Calculated properties

| Crystal | System | Method | Remark | pre-reaction coadsorption energy of the two molecules (negative values indicate binding) [eV] | Energy of the separated products relative to the separated reactants [eV] | Energy change on forming the adsorbed products from the separated reactants [eV] | Energy required to desorb the volatile reaction product [eV] |
|---|---|---|---|---|---|---|---|
| adsorbate-free α-quartz SiO2(0001) terminated by siloxane bridges | etch step (*O)3SiF + HF(g) + NH3(g) → (*O)2SiF2 + *OH + NH3(g) (HF breaking the Si-O back bond, with NH3 as the proton's relay; once the site has reacted with 1 HF), 1.44 nm² cell | HSE06-D3(BJ)//r2SCAN+rVV10 with a CCSD(T) cluster correction | not checked against measurements | -0.84 | -0.16 | -0.65 | 0.49 |
| β-Si3N4(0001) with surface group densities of 6.0 nm⁻² for NH2 and 6.0 nm⁻² for NH | etch step (*N)2(*NH)SiF + HF(g) + MeOH(g) → (*N)2SiF2···*NH2 + CH3OH(g) (HF adding across the Si-N back bond (to *NH), with MeOH as the proton's relay), 1.50 nm² cell | HSE06-D3(BJ)//r2SCAN+rVV10 with a ωB97M-V cluster correction | not checked against measurements | -1.43 | 0.21 | -0.42 | 0.62 |